[RPBE] Pd5PtSi3 [No. 8], neutral palladium vacancy (site 3 of 3), 27-atom cell: density of electronic states g(E) within roughly 0.4 eV on either side of the Fermi level = 0.213 states/eV per atom
[PW91] Ge4SiC3 [P3m1], (11-20) surface, 5.0 Å film (remark: doubtful: it includes the strain energy of another functional's geometry): surface energy = 0.85 J m⁻²
[DFT-PBE] ordered Sc0.5In0.5N(11-20) slab [No. 156], 3.5 Å film: CBM depth below vacuum = 2.92 eV
[PET-OMat-S (machine-learned potential)] AlGa2As2Sb [No. 156], lead-for-gallium substitution (next to 1 As and 3 Sb), 1 in 8: substitution energy = 1.34 eV
[DFT (r2SCAN)] Hf2CN [No. 10], hydrogen-for-nitrogen substitution (site 1 of 2), 1 in 6: lattice parameter along the a axis = 5.588 angstrom, length of lattice vector b = 3.241 angstrom, unit-cell edge length c = 7.934 angstrom, avg. dopant–NN distance (6 neighbors) = 2.340 angstrom, relative change in mean atomic volume = 0.039 %
[DFT (LDA)] MnFePdNi [Pmm2], (110) surface, 4.3 Å film (remark: doubtful: it includes the strain energy of another functional's geometry): surface energy = 2.34 J m⁻²
[PET-OMat-S (machine-learned potential)] hcp La: largest normal-mode wavenumber at the simulation cell's Brillouin-zone center = 65.58 cm⁻¹
[DFT-PBEsol] Ti3SeS2 [No. 8]: softest optical mode frequency at q = 0 (negative if unstable) = 163.1 cm⁻¹
[DFT (r2SCAN)] orthorhombic PbO, atomically thin sheet, 1 layer: harmonic average of the effective mass of holes over crystal directions = 1.468 m0
[MACE-MPA-0 (machine-learned potential)] ordered Hf0.5Zr0.5O2(001) slab [No. 14], 10.8 Å film: surface energy = 1.28 J m⁻²
[DFT (LDA)] sinoite (Si2N2O), (110) slab, 9.3 Å film: IP = 6.94 eV
[DFT (LDA)] ordered Zn0.75Cd0.25Te [No. 215]: heat of formation = -0.40 eV per atom
[DFT-PBE] AlTi4GeC2 [No. 187], neutral aluminum vacancy, under -1.2% of biaxial strain in the (0001) plane (on the ordered crystal's own axes), 32-atom cell: average outward displacement of the defect's nearest neighbors = 0.001 angstrom, max. displacement of host atoms = 0.023 angstrom
[PBE+D3(BJ)] ordered Sb2S1.5Te1.5 [No. 8], atomically thin sheet, 1 layer (remark: doubtful): CBM depth below vacuum = 4.87 eV
[DFT (LDA)] bcc Nb: lattice parameter along the a axis = 3.248 angstrom, crystal density = 9.006 g/cm^3, ⟨dNN⟩ = 2.813 angstrom, shortest interatomic distance = 2.813 angstrom; vs experiment: a = 3.294 Å, density = 8.57 g/cm³ (at STP)
[PET-MAD-S 1.6 (machine-learned potential)] PbSnNb6 [No. 200], zinc-for-tin substitution, 1 in 4: substitution energy = 0.95 eV